First-principles data

crystal & symmetry & method & remark & structural energy difference relative to the Pccn form [meV per atom] \\
\hline
MnLiF₃ & No. 148 & WC & not the ground state; doubtful: it includes the strain energy of another functional's geometry & 6.37 \\